{"compound": "trigonal W2C (ditungsten carbide)", "space_group": "P-31m", "system": "Os_W center", "method": "DFT (r2SCAN)", "Bader charge on Os [e]": -0.03, "magnetic moment on the Os atom [μ_B]": 0, "relaxation volume [Å3]": -0.8, "nearest Os–C separation [angstrom]": 2.04}